| compound | system | theory | remark | ΔE_B(Li 1s) relative to Li_Ga (q = -2) [eV] |
|---|---|---|---|---|
| alpha-GaN | Li(i)–P(N) complex, charge +1, atom: Li with 3 N at 1.98 to 1.99 Å, 6 Ga at 2.34 to 2.45 Å and 1 P at 2.54 Å, part of the defect | HSE06 ΔSCF on r2SCAN geometries | such values missed their lab check, which had only other elements | 3.89 |